Calculated properties

gas-phase reaction between Al(C2H5)3 and atomic Br yielding Al(CH3CH)(C2H5)2 and HBr by abstraction by collision-limit rate theory on CCSD(T)//ωB97X-D3(BJ) (remark: this method's rates of abstraction were about tenfold off measurements; no saddle was found, and the real rate may be far lower; the pair may be trapped as a complex) => log10 of an upper limit on the rate constant (cm³ molecule⁻¹ s⁻¹) at 100 °C in the high-pressure limit -10.6, log10 of an upper limit on the rate constant (cm³ molecule⁻¹ s⁻¹) at 200 °C in the high-pressure limit -10.0, log10 of an upper limit on the rate constant (cm³ molecule⁻¹ s⁻¹) at 300 °C in the high-pressure limit -9.7, log10 of an upper limit on the rate constant (cm³ molecule⁻¹ s⁻¹) at 400 °C in the high-pressure limit -9.6